Computed values

Compound, Case, Theory, Remark, Result
"Si(100)-(2×1), with one Br on each dimer atom", "Ga atom (in C2H6Ga; bonded to 2 C, and to Br of the surface) of reacted GaMe3 (split into C2H6BrGa (with Br from the slab, with no bond to the surface) and CH3 (on Si)), coverage 0.85 per nm²", HSE06 ΔSCF on r2SCAN+rVV10 geometries, not checked against measurements; other products may be lower, shift in gallium 2p3/2 core-electron binding energy (ΔCEBE) from Ga bonded to 3 C in the free Ga(CH₃)₃ molecule -0.10 eV
clean GaAs(110) slab, "surface Ga atom (bonded to 3 As, and to N of the adsorbate; 0.2 Å below the adsorbate-free surface's top heavy atom) beside intact adsorbed ZrCp(NMe2)3, coverage 0.74 × 10¹⁴ cm⁻²", r2SCAN ΔSCF on r2SCAN+rVV10 geometries, "its lab check passed, but had no case like this", "XPS chemical shift of Ga 2p3/2 from the substrate component -0.21 eV; Ga 2p3/2 CLS in the initial-state approximation, relative to the substrate peak -0.45 eV; Ga 2p3/2 core-level shift from the substrate line (final-state part only) 0.24 eV"
clean (010) surface of β-Ga2O3, "surface Ga atom (bonded to 3 O, and to F of the adsorbate; 0.3 Å below the adsorbate-free surface's top heavy atom; one of 2 alike) beside reacted SiF4 (split into F3Si (on Ga and O) and F (on Ga)), coverage 0.73 × 10¹⁴ cm⁻²", PBEsol ΔSCF on r2SCAN+rVV10 geometries, "its lab check passed, but had no case like this; the surface is metastable, as it has a lower form; other products may be lower", XPS chemical shift of Ga 2p3/2 from the substrate component 0.49 eV
GaN(10-10) with one NH2 on each surface Ga atom and one H on each surface N atom, "surface Ga atom (bonded to 3 N, and to O of the adsorbate; 1.8 Å below the adsorbate-free surface's top heavy atom) beside reacted atomic O (turned into H2NO (with NH2 from the slab, on Ga)), coverage 1.01 × 10¹⁴ cm⁻²", PBEsol ΔSCF on r2SCAN+rVV10 geometries, "its lab check passed, but had no case like this; other products may be lower", XPS chemical shift of Ga 2p3/2 from the substrate component 0.19 eV